At the HSE12s level, YCoZnAl2 [I4mm] (remark: without LO-TO splitting) shows a top zone-centre optical mode of 346 cm-1.